{"compound": "the gas-phase dissociative electron attachment e⁻ + HfOI2 → HfI2 + O⁻", "method": "PBE0-D3(BJ)//ωB97X-D3(BJ)", "remark": "not checked against measurements", "Eth (thermochemical, 0 K) [eV]": 6.00}
{"compound": "alpha-alumina", "system": "(O_i + Si_Al) complex, charge -1, atom: Si with 6 O at 1.70 to 2.00 Å, part of the defect", "method": "HSE06 ΔSCF on r²SCAN geometries", "remark": "such values missed their lab check; the frozen core may make Si's shifts 10 to 20% too large", "Si 2p core-level binding energy shift relative to substitutional Si on the Al site in charge state +1 [eV]": -0.90}
{"compound": "amorphous InGaZnO4 quenched at 270 K/ps", "system": "O atom (neighbours Ga at 1.84 Å (which has 4 O), Ga at 1.95 Å (5 O), In at 2.13 Å (5 O)), defect-free, melt-quenched sample 3", "method": "LAK ΔSCF on r²SCAN geometries", "remark": "not checked against measurements; a learned potential made the glass", "ΔEB(O 1s) with respect to the pristine-film O average [eV]": 0.29}
{"compound": "fragmentation of adsorbed CCCCC into CCC and C2 adspecies on Al-terminated RuAl(100)", "method": "r²SCAN+rVV10//rev-vdW-DF2", "remark": "not checked against measurements", "reaction energy relative to isolated adsorbed species, without coadsorbate interactions [eV]": 0.75}
{"compound": "2H-WSe2", "space_group": "P63/mmc", "system": "interstitial H, 2H polytype, at the measured lattice, charge +1, D3h symmetry, local vibrational mode: the highest of 2, 2-fold degenerate", "method": "RPBE", "ν_harm [cm⁻¹]": 1347}
{"compound": "methyl-terminated OSG (SiCOH) with Me/Si ≈ 0.67 (Si27C18O45H54 cell)", "system": "reaction Si-CH3 + H2O → Si-OH + CH4 of one molecule with one Si-CH3 bond, bond with min. ETS among those tested", "method": "r²SCAN+rVV10", "remark": "barely checked against measurements; the glass is a bond-switching model; probably about 0.2 eV too low, to judge by coupled cluster on molecules", "E_act with respect to the molecule's most favorable state next to the bond [eV]": 1.97}
{"compound": "Si substituting for Mo at the asymmetric 60° grain boundary (-9 3 4)/(-5 -1 20) in C11b MoSi2", "system": "minimum-energy configuration among those tested, 6.63 antisite atoms/nm²", "method": "PBEsol + Landauer transport", "remark": "the same calculation in r2SCAN missed its lab check on pure metals' clean boundaries; includes any change in the boundary's own structure; a lower structure may exist; sensitive to the cell, as the crystal has few channels", "excess specific resistance relative to the clean boundary [fΩ m²]": 6.2}
{"compound": "the CsCl-type RuAl(110) / C54 TiSi2(001) junction", "system": "listed from the bottom up, matched at 8:5 surface cells, strained by up to 1.1%, each crystal's close-packed rows turned from the last one's by 24°, with a the shortest axis and c the longest", "method": "r2SCAN", "remark": "an idealized interface", "interlayer spacing (between the lower RuAl and the upper TiSi2) [Å]": 2.23, "minimum interatomic distance d_min(Al–Si) from the lower RuAl slab to the upper TiSi2 slab [Å]": 2.65, "minimum interatomic distance d_min(Al–Ti) from the lower RuAl slab to the upper TiSi2 slab [Å]": 2.58, "minimum interatomic distance d_min(Ru–Si) from the lower RuAl slab to the upper TiSi2 slab [Å]": 2.32, "minimum interatomic distance d_min(Ru–Ti) from the lower RuAl slab to the upper TiSi2 slab [Å]": 2.90}
{"compound": "acid dissociation [VO2Cl(OH)]⁻ ⇌ [VO3Cl]²⁻ + H⁺ in aqueous solution", "method": "ωB97M-V/SMD//B3LYP-D4 with 12 explicit outer waters", "remark": "this method missed its lab check; the method's mean absolute error on like measurements is 1.6 log units", "dissociation constant (pKa, 25 °C)": 7.1, "standard free energy of reaction (ΔG°_r, 25 °C) [kJ/mol]": 40.4}
{"compound": "beta-Si3N4 (0001) surface, 6.0 NH2/nm² + 6.0 NH/nm²", "system": "reaction N-H* + InMe3 → N-InMe2* + CH4 (first ligand exchange), 1.50 nm² supercell", "method": "transition-state theory on rev-vdW-DF2//r²SCAN+rVV10", "remark": "r2SCAN+rVV10 missed its lab check on barriers", "log rate (base 10, s⁻¹ per free site) with the gas at 1 Torr as the initial state, at 100 °C": -5.1, "log rate (base 10, s⁻¹ per free site) with the gas at 1 Torr as the initial state, at 200 °C": -4.1, "log rate (base 10, s⁻¹ per free site) with the gas at 1 Torr as the initial state, at 300 °C": -3.5, "log rate (base 10, s⁻¹ per free site) with the gas at 1 Torr as the initial state, at 400 °C": -3.0, "log10 of the surface reaction rate constant in s⁻¹, starting from the adsorbed state, at 100 °C": -2.5, "log10 of the surface reaction rate constant in s⁻¹, starting from the adsorbed state, at 200 °C": 0.8}
{"compound": "aqueous Ge–S oxidation reaction between H2O2 and the GeH2(OH)–SGeH3 molecular cluster model of GeS2", "system": "3 additional explicit water molecules, 1 M etchant, stepwise oxidation", "method": "B3LYP-D4/C-PCM", "remark": "this method missed its lab check; leaves out a competing branch in which the oxidant splits; B3LYP-D4 and ωB97M-V disagree, so the saddle may be misplaced", "Gibbs free energy rise ΔG (25 °C, between the two barrier-defining points of ωB97M-V) [kJ/mol]": 112.1}
{"compound": "otherwise clean (001) surface of GaAs in the β2(2×4) structure", "system": "reaction AsH2* + H* → AsH* + H2(g) (elimination from an adsorbed fragment; the group's H leaves with the other site's H) at a threefold atom at the trench's edge and the dimer atom that it bears (Ga-AsH2 and As-H), 2.55 nm² supercell", "method": "transition-state theory on rev-vdW-DF2//r²SCAN+rVV10", "remark": "not checked against measurements", "log10 of the rate constant in s⁻¹ at 400 °C": 2.3, "log10 of the rate constant in s⁻¹ at 550 °C": 4.5, "log10 of the rate constant in s⁻¹ at 700 °C": 6.0}
{"compound": "isolated neutral Tc–Te diatomic system", "system": "lowest state identified, atoms colliding head-on, vs. initial relative kinetic energy", "method": "scalar-relativistic CCSD(T)", "remark": "not checked against measurements", "r_min at 1 eV [Å]": 1.970, "r_min at 3 eV [Å]": 1.892, "r_min at 10 eV [Å]": 1.727, "r_min at 30 eV [Å]": 1.512, "r_min at 100 eV [Å]": 1.231, "r_min at 300 eV [Å]": 0.966}
{"compound": "amorphous In-Ga-Zn oxide (In:Ga:Zn = 2:2:1)", "system": "O atom (bonded to 2 In, 1 Ga and 1 Zn at 1.94 to 2.24 Å) (the 3rd highest in coupling of 3 such), defect-free, quenched sample 1", "method": "LAK on r²SCAN geometries", "remark": "such values missed their lab check; a learned potential made the glass", "C_Q(¹⁷O) [MHz]": -1.04}
{"compound": "the reaction Ti(N(CH3)2)Cl2* → TiCl2* + N(CH3)2* on N/Ti-terminated TiN(100)", "method": "harmonic transition-state theory on RPBE//rev-vdW-DF2", "200 °C forward rate constant, log10(k/s⁻¹)": -3.7, "300 °C forward rate constant, log10(k/s⁻¹)": -0.8, "400 °C forward rate constant, log10(k/s⁻¹)": 1.2, "log₁₀(k_−1/s⁻¹), reverse step, per site with θ = 1 for each reacting adsorbate, T = 300 °C": 4.0}
{"compound": "a-InGaZnO (In:Ga:Zn = 4:1:1)", "system": "In atom (bonded to 6 O at 2.11 to 2.34 Å), defect-free, melt-quenched sample 3", "method": "r²SCAN with semicore states", "remark": "such values missed their lab check, which had only other elements; a learned potential made the glass", "quadrupole coupling constant C_Q of ¹¹⁵In [MHz]": -212}
{"compound": "RhO2 (rhodium dioxide)", "space_group": "P42/mnm, No. 136", "method": "rev-vdW-DF2", "remark": "not checked against measurements; open d shells are described poorly without a U", "ΔfG at T = 200 °C, harmonic, referenced to Rh(s) + O2(g) at p(O2) = 1 bar [eV atom⁻¹]": -0.614, "ΔfG at T = 300 °C, harmonic, referenced to Rh(s) + O2(g) at p(O2) = 1 bar [eV atom⁻¹]": -0.549, "ΔfG at T = 400 °C, harmonic, referenced to Rh(s) + O2(g) at p(O2) = 1 bar [eV atom⁻¹]": -0.485}
{"compound": "Si–N bond cleavage by F⁻ in the silicon nitride cluster model Si(NH2)(OH)2-NH2 in aqueous solution", "system": "with 3 extra explicit water molecules and 1 M etchant, via an associative route", "method": "ωB97M-V/C-PCM//B3LYP-D4", "remark": "this method missed its lab check", "G_rel of the reactant complex (RC) at 25 °C, with the infinitely separated reactants set to zero [kJ/mol]": 15.0, "ΔG‡(TS1) vs. separated reactants (Si–F formation, 25 °C) [kJ/mol]": 57.9, "relative free energy ΔG of the adduct IM1 at 25 °C (separated reactants taken as zero) [kJ/mol]": 34.2, "Gibbs free energy of the second transition state (H transfer) relative to the separated reactants at 25 °C [kJ/mol]": 48.3, "G(INT2, adduct) − G(separated reactants) at 25 °C [kJ/mol]": 36.6, "relative free energy ΔG of the adduct INT3 at 25 °C with the separated reactants as reference [kJ/mol]": 29.4}
{"compound": "pristine MgO (100) facet", "system": "Cl atom (bonded to Si, and to Mg of the surface; one of 4 alike) of intact adsorbed SiCl4, at a coverage of 0.71/nm²", "method": "r²SCAN ΔSCF on r²SCAN+rVV10 geometries", "remark": "its lab check passed, but had no case like this; a bond of the surface opens", "Cl 2p3/2 core ionization energy (relative to the vacuum level of the surface with no adsorbate, calibrated using one experimental peak) [eV]": 203.88}
{"compound": "CHC(CF3)O* dissociation to CC(CF3)O* + H* at the (0001) surface of ruthenium", "method": "r²SCAN+rVV10//rev-vdW-DF2", "remark": "not checked against measurements", "reaction energy relative to isolated adsorbed species, without coadsorbate interactions [eV]": -0.21}
{"compound": "SiC", "space_group": "P63mc", "system": "Si on C's site at the double Shockley stacking fault (6,2) on (0001), 4H polytype, Zhdanov numbers counted towards the Si face, charge 0, relative to its cubic site in the bulk", "method": "HSE06 on r²SCAN geometries (VASP)", "remark": "not checked against measurements", "segregation energy in a cubic-stacked layer 0.9 Å from the fault centre towards the cation face [eV]": 0.025, "site energy at 1.6 Å from the fault center toward the anion face (cubic stacking) [eV]": 0.024, "site energy at 4.1 Å from the fault center toward the anion face (cubic stacking) [eV]": 0.016}
{"compound": "amorphous In-Zn oxide (In:Zn = 1:1)", "system": "O atom (bonded to 3 In and 1 Zn; 3.91 Å from the defect) at interstitial H (charge +1; as a hydroxyl; nearest metals Zn at 2.4 Å, In at 2.5 Å, Zn at 2.6 Å, In at 2.7 Å and Zn at 2.7 Å)", "method": "HSE06 on r²SCAN geometries", "remark": "such values missed their lab check; a learned potential made the glass; includes a lasting rearrangement of the glass", "C_Q(¹⁷O) [MHz]": -2.13}
{"compound": "a-Ga2O3", "system": "O atom (bonded to 3 Ga; 3.30 Å from the defect) at interstitial H (charge +1; as a hydroxyl; nearest metals Ga at 2.5 Å, Ga at 2.7 Å, Ga at 2.8 Å, Ga at 2.8 Å and Ga at 2.8 Å)", "method": "r2SCAN", "remark": "such values missed their lab check; a learned potential made the glass", "C_Q(¹⁷O) [MHz]": 4.04, "quadrupole asymmetry parameter η": 0.68}
{"compound": "third intermediate in the aqueous cleavage of the Si-N bond of Si(NH2)2F-NHSiH3 (a cluster model of silicon nitride) by acid hydrolysis with H3O⁺", "system": "2 further explicit waters, etchant at 1 mol/L, associative path; at this point: adduct", "method": "B3LYP-D4/C-PCM", "silicon–nitrogen separation along the bond to the leaving group [Å]": 1.762}